reduced-density amorphous InGaZnO$_{4}$ (ρ = 4.75 g cm⁻³), Zn atom (bonded to 4 O; 2.96 Å from the defect) at an O vacancy holding one H (charge -1; as H on metal; the missing O was bonded to 2 In and 1 Ga; nearest metals Ga at 1.7 Å, In at 2.6 Å, Ga at 3.2 Å, Zn at 3.3 Å and In at 3.5 Å); HSE06 on r²SCAN geometries (remark: such values missed their lab check; a learned potential made the glass; it may ionize in a larger cell; metals trap two of the electrons, and in HSE06 such forms are almost never as stable as charge +1); C_Q (e²qQ/h) of ⁶⁷Zn 15.9 MHz